## CuAu-ordered InGaP2 (space group P-4m2), +1% uniaxial strain along [001]
GLLB-SC results
calculated smallest direct gap: 1.729 eV
measured: unstrained Ga0.5In0.5P (alloy, F-43m): band gap 1.85 eV (direct)

## Mg4SO3 (space group Amm2)
DFT (PBEsol) results
highest zone-centre vibration of the computed cell: 582.4 cm⁻¹
energy of mixing from MgS and MgO in the P42/mnm structure: 109.8 meV/atom

## Al4NP2As (space group Cm), on the lattice of Ga4NP2As
evGW0@r²SCAN results
calculated band gap: 1.42 eV

## YB2C2 (space group P4/mbm)
DFT (PBEsol) results
energy of formation: -0.50 eV per atom